[G0W0@ωB97X-D3(BJ)//ωB97X-D3(BJ)] gaseous MoCl2(CO)2, name: dicarbonyldichloromolybdenum (remark: not checked against measurements): binding energy of occupied level 7 (counted from the highest, with levels of like energy grouped) = 12.7 eV, binding energy of occupied level 8 (counted from the highest, with levels of like energy grouped) = 13.2 eV, binding energy of occupied level 9 (counted from the highest, with levels of like energy grouped) = 13.6 eV, binding energy of occupied level 10 (counted from the highest, with levels of like energy grouped) = 15.9 eV, binding energy of occupied level 11 (counted from the highest, with levels of like energy grouped) = 16.3 eV, binding energy of occupied level 12 (counted from the highest, with levels of like energy grouped) = 16.8 eV
[G0W0@ωB97X-D3(BJ)//ωB97X-D3(BJ)] gaseous VBr2, name: vanadium dibromide (remark: not checked against measurements): binding energy of occupied level 7 (counted from the highest, with levels of like energy grouped) = 12.6 eV, binding energy of occupied level 8 (counted from the highest, with levels of like energy grouped) = 13.1 eV, binding energy of occupied level 9 (counted from the highest, with levels of like energy grouped) = 23.6 eV
[G0W0@ωB97X-D3(BJ)//ωB97X-D3(BJ)] gaseous Ni(OAc)2, name: bis(acetato)nickel (remark: not checked against measurements; a ground state's spin is unsure): binding energy of occupied level 7 (counted from the highest, with levels of like energy grouped) = 11.6 eV, binding energy of occupied level 8 (counted from the highest, with levels of like energy grouped) = 12.0 eV, binding energy of occupied level 9 (counted from the highest, with levels of like energy grouped) = 12.3 eV, binding energy of occupied level 10 (counted from the highest, with levels of like energy grouped) = 12.5 eV, binding energy of occupied level 11 (counted from the highest, with levels of like energy grouped) = 12.7 eV, binding energy of occupied level 12 (counted from the highest, with levels of like energy grouped) = 13.1 eV
[G0W0@ωB97X-D3(BJ)//ωB97X-D3(BJ)] gaseous NbF5(AsH3), name: (arsine)pentafluoroniobium (remark: not checked against measurements): binding energy of occupied level 7 (counted from the highest, with levels of like energy grouped) = 16.3 eV, binding energy of occupied level 8 (counted from the highest, with levels of like energy grouped) = 16.8 eV, binding energy of occupied level 9 (counted from the highest, with levels of like energy grouped) = 17.4 eV, binding energy of occupied level 10 (counted from the highest, with levels of like energy grouped) = 22.3 eV, binding energy of occupied level 11 (counted from the highest, with levels of like energy grouped) = 35.4 eV, binding energy of occupied level 12 (counted from the highest, with levels of like energy grouped) = 36.4 eV
[G0W0@ωB97X-D3(BJ)//ωB97X-D3(BJ)] gaseous CoCl2(NMe3), name: dichloro(trimethylamine)cobalt (remark: not checked against measurements): binding energy of occupied level 7 (counted from the highest, with levels of like energy grouped) = 11.0 eV, binding energy of occupied level 8 (counted from the highest, with levels of like energy grouped) = 11.3 eV, binding energy of occupied level 9 (counted from the highest, with levels of like energy grouped) = 11.4 eV, binding energy of occupied level 10 (counted from the highest, with levels of like energy grouped) = 11.6 eV, binding energy of occupied level 11 (counted from the highest, with levels of like energy grouped) = 11.7 eV, binding energy of occupied level 12 (counted from the highest, with levels of like energy grouped) = 12.0 eV
[G0W0@ωB97X-D3(BJ)//ωB97X-D3(BJ)] gaseous Rh(CO)(PF3), name: carbonyl(trifluorophosphine)rhodium (remark: not checked against measurements): binding energy of occupied level 7 (counted from the highest, with levels of like energy grouped) = 13.3 eV, binding energy of occupied level 8 (counted from the highest, with levels of like energy grouped) = 13.8 eV, binding energy of occupied level 9 (counted from the highest, with levels of like energy grouped) = 15.5 eV, binding energy of occupied level 10 (counted from the highest, with levels of like energy grouped) = 15.7 eV, binding energy of occupied level 11 (counted from the highest, with levels of like energy grouped) = 15.9 eV, binding energy of occupied level 12 (counted from the highest, with levels of like energy grouped) = 16.0 eV
[G0W0@ωB97X-D3(BJ)//ωB97X-D3(BJ)] gaseous GeH2(OH), name: dihydrido(hydroxo)germanium (remark: not checked against measurements): binding energy of occupied level 7 (counted from the highest, with levels of like energy grouped) = 16.1 eV, binding energy of occupied level 8 (counted from the highest, with levels of like energy grouped) = 18.5 eV, binding energy of occupied level 9 (counted from the highest, with levels of like energy grouped) = 18.9 eV, binding energy of occupied level 10 (counted from the highest, with levels of like energy grouped) = 30.8 eV
[G0W0@ωB97X-D3(BJ)//ωB97X-D3(BJ)] gaseous InCl(OtBu), name: (tert-butoxo)chloroindium (remark: not checked against measurements): binding energy of occupied level 7 (counted from the highest, with levels of like energy grouped) = 12.6 eV, binding energy of occupied level 8 (counted from the highest, with levels of like energy grouped) = 12.7 eV, binding energy of occupied level 9 (counted from the highest, with levels of like energy grouped) = 13.4 eV, binding energy of occupied level 10 (counted from the highest, with levels of like energy grouped) = 13.8 eV, binding energy of occupied level 11 (counted from the highest, with levels of like energy grouped) = 14.3 eV, binding energy of occupied level 12 (counted from the highest, with levels of like energy grouped) = 15.6 eV
[G0W0@ωB97X-D3(BJ)//ωB97X-D3(BJ)] gaseous Ir(MeCp)(C2H4)2, name: bis(ethylene)(methylcyclopentadienyl)iridium (remark: not checked against measurements): binding energy of occupied level 7 (counted from the highest, with levels of like energy grouped) = 10.5 eV, binding energy of occupied level 8 (counted from the highest, with levels of like energy grouped) = 10.6 eV, binding energy of occupied level 9 (counted from the highest, with levels of like energy grouped) = 11.8 eV, binding energy of occupied level 10 (counted from the highest, with levels of like energy grouped) = 12.6 eV, binding energy of occupied level 11 (counted from the highest, with levels of like energy grouped) = 12.8 eV, binding energy of occupied level 12 (counted from the highest, with levels of like energy grouped) = 13.1 eV
[G0W0@ωB97X-D3(BJ)//ωB97X-D3(BJ)] gaseous PhNMe2, name: N,N-dimethylaniline: binding energy of occupied level 7 (counted from the highest, with levels of like energy grouped) = 13.4 eV, binding energy of occupied level 8 (counted from the highest, with levels of like energy grouped) = 13.7 eV, binding energy of occupied level 9 (counted from the highest, with levels of like energy grouped) = 14.2 eV, binding energy of occupied level 10 (counted from the highest, with levels of like energy grouped) = 14.3 eV, binding energy of occupied level 11 (counted from the highest, with levels of like energy grouped) = 15.3 eV, binding energy of occupied level 12 (counted from the highest, with levels of like energy grouped) = 15.7 eV
[G0W0@ωB97X-D3(BJ)//ωB97X-D3(BJ)] gaseous Co2(CO)8, name: dicobalt octacarbonyl (remark: not checked against measurements): binding energy of occupied level 7 (counted from the highest, with levels of like energy grouped) = 14.8 eV, binding energy of occupied level 8 (counted from the highest, with levels of like energy grouped) = 15.0 eV, binding energy of occupied level 9 (counted from the highest, with levels of like energy grouped) = 15.1 eV, binding energy of occupied level 10 (counted from the highest, with levels of like energy grouped) = 15.2 eV, binding energy of occupied level 11 (counted from the highest, with levels of like energy grouped) = 15.4 eV, binding energy of occupied level 12 (counted from the highest, with levels of like energy grouped) = 15.8 eV
[G0W0@ωB97X-D3(BJ)//ωB97X-D3(BJ)] gaseous PHF, name: fluorohydridophosphorus (remark: not checked against measurements): binding energy of occupied level 7 (counted from the highest, with levels of like energy grouped) = 17.1 eV, binding energy of occupied level 8 (counted from the highest, with levels of like energy grouped) = 20.7 eV, binding energy of occupied level 9 (counted from the highest, with levels of like energy grouped) = 21.4 eV, binding energy of occupied level 10 (counted from the highest, with levels of like energy grouped) = 37.8 eV
[G0W0@ωB97X-D3(BJ)//ωB97X-D3(BJ)] gaseous Si(OH)2(OMe)2, name: dihydroxydimethoxysilane: binding energy of occupied level 7 (counted from the highest, with levels of like energy grouped) = 15.7 eV, binding energy of occupied level 8 (counted from the highest, with levels of like energy grouped) = 16.6 eV, binding energy of occupied level 9 (counted from the highest, with levels of like energy grouped) = 17.2 eV, binding energy of occupied level 10 (counted from the highest, with levels of like energy grouped) = 18.0 eV, binding energy of occupied level 11 (counted from the highest, with levels of like energy grouped) = 19.3 eV
[G0W0@ωB97X-D3(BJ)//ωB97X-D3(BJ)] gaseous FeCl2, name: iron dichloride (remark: not checked against measurements): binding energy of occupied level 7 (counted from the highest, with levels of like energy grouped) = 12.7 eV, binding energy of occupied level 8 (counted from the highest, with levels of like energy grouped) = 13.3 eV, binding energy of occupied level 9 (counted from the highest, with levels of like energy grouped) = 14.0 eV, binding energy of occupied level 10 (counted from the highest, with levels of like energy grouped) = 14.4 eV, binding energy of occupied level 11 (counted from the highest, with levels of like energy grouped) = 15.2 eV, binding energy of occupied level 12 (counted from the highest, with levels of like energy grouped) = 15.7 eV
[G0W0@ωB97X-D3(BJ)//ωB97X-D3(BJ)] gaseous SiF3(OtBu), name: (tert-butoxy)trifluorosilane: binding energy of occupied level 7 (counted from the highest, with levels of like energy grouped) = 15.5 eV, binding energy of occupied level 8 (counted from the highest, with levels of like energy grouped) = 15.9 eV, binding energy of occupied level 9 (counted from the highest, with levels of like energy grouped) = 16.4 eV, binding energy of occupied level 10 (counted from the highest, with levels of like energy grouped) = 16.5 eV, binding energy of occupied level 11 (counted from the highest, with levels of like energy grouped) = 16.6 eV, binding energy of occupied level 12 (counted from the highest, with levels of like energy grouped) = 16.8 eV
[G0W0@ωB97X-D3(BJ)//ωB97X-D3(BJ)] gaseous TiOBr2, name: dibromooxotitanium (remark: not checked against measurements): binding energy of occupied level 7 (counted from the highest, with levels of like energy grouped) = 13.6 eV, binding energy of occupied level 8 (counted from the highest, with levels of like energy grouped) = 24.0 eV, binding energy of occupied level 9 (counted from the highest, with levels of like energy grouped) = 28.2 eV
[G0W0@ωB97X-D3(BJ)//ωB97X-D3(BJ)] gaseous AlMe(O2CH), name: (formato)(methyl)aluminium (remark: not checked against measurements): binding energy of occupied level 7 (counted from the highest, with levels of like energy grouped) = 16.3 eV, binding energy of occupied level 8 (counted from the highest, with levels of like energy grouped) = 17.2 eV, binding energy of occupied level 9 (counted from the highest, with levels of like energy grouped) = 18.0 eV, binding energy of occupied level 10 (counted from the highest, with levels of like energy grouped) = 21.3 eV, binding energy of occupied level 11 (counted from the highest, with levels of like energy grouped) = 21.4 eV, binding energy of occupied level 12 (counted from the highest, with levels of like energy grouped) = 22.0 eV
[G0W0@ωB97X-D3(BJ)//ωB97X-D3(BJ)] gaseous IrCl(CO)2, name: dicarbonylchloroiridium (remark: not checked against measurements): binding energy of occupied level 7 (counted from the highest, with levels of like energy grouped) = 13.6 eV, binding energy of occupied level 8 (counted from the highest, with levels of like energy grouped) = 16.4 eV, binding energy of occupied level 9 (counted from the highest, with levels of like energy grouped) = 16.9 eV, binding energy of occupied level 10 (counted from the highest, with levels of like energy grouped) = 17.6 eV, binding energy of occupied level 11 (counted from the highest, with levels of like energy grouped) = 19.8 eV, binding energy of occupied level 12 (counted from the highest, with levels of like energy grouped) = 20.4 eV
[G0W0@ωB97X-D3(BJ)//ωB97X-D3(BJ)] gaseous RuH2, name: ruthenium dihydride (remark: not checked against measurements): binding energy of occupied level 7 (counted from the highest, with levels of like energy grouped) = 11.4 eV, binding energy of occupied level 8 (counted from the highest, with levels of like energy grouped) = 11.5 eV
[G0W0@ωB97X-D3(BJ)//ωB97X-D3(BJ)] gaseous Cr(C6H6)(CO)3, name: (benzene)tricarbonylchromium (remark: not checked against measurements): binding energy of occupied level 7 (counted from the highest, with levels of like energy grouped) = 15.0 eV, binding energy of occupied level 8 (counted from the highest, with levels of like energy grouped) = 15.4 eV, binding energy of occupied level 9 (counted from the highest, with levels of like energy grouped) = 15.7 eV, binding energy of occupied level 10 (counted from the highest, with levels of like energy grouped) = 15.8 eV, binding energy of occupied level 11 (counted from the highest, with levels of like energy grouped) = 16.7 eV, binding energy of occupied level 12 (counted from the highest, with levels of like energy grouped) = 17.8 eV
[G0W0@ωB97X-D3(BJ)//ωB97X-D3(BJ)] gaseous NbF4(OiPr), name: tetrafluoro(isopropoxo)niobium (remark: not checked against measurements): binding energy of occupied level 7 (counted from the highest, with levels of like energy grouped) = 14.7 eV, binding energy of occupied level 8 (counted from the highest, with levels of like energy grouped) = 14.8 eV, binding energy of occupied level 9 (counted from the highest, with levels of like energy grouped) = 15.0 eV, binding energy of occupied level 10 (counted from the highest, with levels of like energy grouped) = 15.4 eV, binding energy of occupied level 11 (counted from the highest, with levels of like energy grouped) = 15.7 eV, binding energy of occupied level 12 (counted from the highest, with levels of like energy grouped) = 15.9 eV
[G0W0@ωB97X-D3(BJ)//ωB97X-D3(BJ)] gaseous TiCp(NMe2), name: (cyclopentadienyl)(dimethylamido)titanium (remark: not checked against measurements): binding energy of occupied level 7 (counted from the highest, with levels of like energy grouped) = 12.9 eV, binding energy of occupied level 8 (counted from the highest, with levels of like energy grouped) = 13.2 eV, binding energy of occupied level 9 (counted from the highest, with levels of like energy grouped) = 13.5 eV, binding energy of occupied level 10 (counted from the highest, with levels of like energy grouped) = 13.6 eV, binding energy of occupied level 11 (counted from the highest, with levels of like energy grouped) = 14.8 eV, binding energy of occupied level 12 (counted from the highest, with levels of like energy grouped) = 15.2 eV
[G0W0@ωB97X-D3(BJ)//ωB97X-D3(BJ)] gaseous SiMe(OH)3, name: trihydroxy(methyl)silane: binding energy of occupied level 7 (counted from the highest, with levels of like energy grouped) = 14.6 eV, binding energy of occupied level 8 (counted from the highest, with levels of like energy grouped) = 17.9 eV, binding energy of occupied level 9 (counted from the highest, with levels of like energy grouped) = 19.3 eV
[G0W0@ωB97X-D3(BJ)//ωB97X-D3(BJ)] gaseous SiH(OMe), name: hydrido(methoxo)silicon (remark: not checked against measurements): binding energy of occupied level 7 (counted from the highest, with levels of like energy grouped) = 23.0 eV, binding energy of occupied level 8 (counted from the highest, with levels of like energy grouped) = 31.5 eV
[G0W0@ωB97X-D3(BJ)//ωB97X-D3(BJ)] gaseous BiMe2, name: dimethylbismuth (remark: not checked against measurements): binding energy of occupied level 7 (counted from the highest, with levels of like energy grouped) = 16.9 eV, binding energy of occupied level 8 (counted from the highest, with levels of like energy grouped) = 17.8 eV, binding energy of occupied level 9 (counted from the highest, with levels of like energy grouped) = 21.8 eV, binding energy of occupied level 10 (counted from the highest, with levels of like energy grouped) = 22.4 eV
[G0W0@ωB97X-D3(BJ)//ωB97X-D3(BJ)] gaseous BH2(NMe3), name: dihydrido(trimethylamine)boron (remark: not checked against measurements): binding energy of occupied level 7 (counted from the highest, with levels of like energy grouped) = 14.2 eV, binding energy of occupied level 8 (counted from the highest, with levels of like energy grouped) = 14.3 eV, binding energy of occupied level 9 (counted from the highest, with levels of like energy grouped) = 14.8 eV, binding energy of occupied level 10 (counted from the highest, with levels of like energy grouped) = 15.2 eV, binding energy of occupied level 11 (counted from the highest, with levels of like energy grouped) = 17.0 eV, binding energy of occupied level 12 (counted from the highest, with levels of like energy grouped) = 18.3 eV
[G0W0@ωB97X-D3(BJ)//ωB97X-D3(BJ)] gaseous WCl4(NH2), name: amidotetrachlorotungsten (remark: not checked against measurements): binding energy of occupied level 7 (counted from the highest, with levels of like energy grouped) = 12.0 eV, binding energy of occupied level 8 (counted from the highest, with levels of like energy grouped) = 12.4 eV, binding energy of occupied level 9 (counted from the highest, with levels of like energy grouped) = 12.9 eV, binding energy of occupied level 10 (counted from the highest, with levels of like energy grouped) = 12.9 eV, binding energy of occupied level 11 (counted from the highest, with levels of like energy grouped) = 13.3 eV, binding energy of occupied level 12 (counted from the highest, with levels of like energy grouped) = 13.8 eV
[G0W0@ωB97X-D3(BJ)//ωB97X-D3(BJ)] gaseous Cu(OMe)2, name: dimethoxocopper (remark: not checked against measurements): binding energy of occupied level 7 (counted from the highest, with levels of like energy grouped) = 11.1 eV, binding energy of occupied level 8 (counted from the highest, with levels of like energy grouped) = 11.6 eV, binding energy of occupied level 9 (counted from the highest, with levels of like energy grouped) = 12.2 eV, binding energy of occupied level 10 (counted from the highest, with levels of like energy grouped) = 12.7 eV, binding energy of occupied level 11 (counted from the highest, with levels of like energy grouped) = 12.7 eV, binding energy of occupied level 12 (counted from the highest, with levels of like energy grouped) = 13.1 eV
[G0W0@ωB97X-D3(BJ)//ωB97X-D3(BJ)] gaseous AsEt, name: ethylarsenic (remark: not checked against measurements): binding energy of occupied level 7 (counted from the highest, with levels of like energy grouped) = 14.8 eV, binding energy of occupied level 8 (counted from the highest, with levels of like energy grouped) = 15.7 eV, binding energy of occupied level 9 (counted from the highest, with levels of like energy grouped) = 16.8 eV, binding energy of occupied level 10 (counted from the highest, with levels of like energy grouped) = 18.3 eV, binding energy of occupied level 11 (counted from the highest, with levels of like energy grouped) = 20.8 eV, binding energy of occupied level 12 (counted from the highest, with levels of like energy grouped) = 21.0 eV
[G0W0@ωB97X-D3(BJ)//ωB97X-D3(BJ)] gaseous Mo(C4H6)(CO)3, name: (butadiene)tricarbonylmolybdenum (remark: not checked against measurements): binding energy of occupied level 7 (counted from the highest, with levels of like energy grouped) = 14.2 eV, binding energy of occupied level 8 (counted from the highest, with levels of like energy grouped) = 14.5 eV, binding energy of occupied level 9 (counted from the highest, with levels of like energy grouped) = 15.1 eV, binding energy of occupied level 10 (counted from the highest, with levels of like energy grouped) = 15.1 eV, binding energy of occupied level 11 (counted from the highest, with levels of like energy grouped) = 15.4 eV, binding energy of occupied level 12 (counted from the highest, with levels of like energy grouped) = 15.6 eV
[G0W0@ωB97X-D3(BJ)//ωB97X-D3(BJ)] gaseous FeF2, name: iron difluoride (remark: not checked against measurements): binding energy of occupied level 7 (counted from the highest, with levels of like energy grouped) = 14.5 eV, binding energy of occupied level 8 (counted from the highest, with levels of like energy grouped) = 14.8 eV, binding energy of occupied level 9 (counted from the highest, with levels of like energy grouped) = 16.0 eV, binding energy of occupied level 10 (counted from the highest, with levels of like energy grouped) = 16.3 eV, binding energy of occupied level 11 (counted from the highest, with levels of like energy grouped) = 17.1 eV, binding energy of occupied level 12 (counted from the highest, with levels of like energy grouped) = 35.5 eV
[G0W0@ωB97X-D3(BJ)//ωB97X-D3(BJ)] gaseous SF2Br, name: bromodifluorosulfur (remark: not checked against measurements): binding energy of occupied level 7 (counted from the highest, with levels of like energy grouped) = 14.2 eV, binding energy of occupied level 8 (counted from the highest, with levels of like energy grouped) = 14.8 eV, binding energy of occupied level 9 (counted from the highest, with levels of like energy grouped) = 15.6 eV, binding energy of occupied level 10 (counted from the highest, with levels of like energy grouped) = 15.9 eV, binding energy of occupied level 11 (counted from the highest, with levels of like energy grouped) = 16.9 eV, binding energy of occupied level 12 (counted from the highest, with levels of like energy grouped) = 18.5 eV